First-principles data

hexagonal Pd1 Sn1 in P6_3/mmc; rVV10; formation energy from the elements -0.47 eV/atom
Ti2InAlC in P4/mmm; DFT-r2SCAN; formation energy from the elements -0.42 eV/atom
trigonal Hf1 Si2 Ti3 in P-3m1; DFT-PBEsol; formation energy from the elements -0.66 eV/atom
Hf2CSn in R3m; DFT-HSE06 (remark: doubtful: it includes the strain energy of another functional's geometry); formation energy from the elements -0.84 eV/atom
vacancy-ordered double perovskite Rb2WCl6; r²SCAN+SOC; formation energy from the elements -1.60 eV/atom; vs measured: formation enthalpy = -1429 kJ/mol (single crystal, 298 K)
trigonal As1 S2 Sc3 in P-3m1; r²SCAN+SOC; formation energy from the elements -1.98 eV/atom
double perovskite Ba2ScNbO6; BEEF-vdW; formation energy from the elements -3.23 eV/atom
cubic Au2 In1 Sn1 in Fm-3m; DFT-PBEsol; formation energy from the elements -0.06 eV/atom
orthorhombic C1 Hf3 N3 Ti1 in Amm2; MACE-MPA-0 (machine-learned potential); formation energy from the elements -1.64 eV/atom
monoclinic As1 Ga1 In2 P2 in Cm; DFT-r2SCAN; formation energy from the elements -0.07 eV/atom
trigonal Ca1 Cl6 Rb1 Sb1 in P312; DFT (LDA) (remark: doubtful: it relaxed to a cell whose proportions differ from the given one's by over 8%); formation energy from the elements -1.94 eV/atom
rhombohedral Au1 Ca1 Zn2 in R3m; MS0; formation energy from the elements -0.46 eV/atom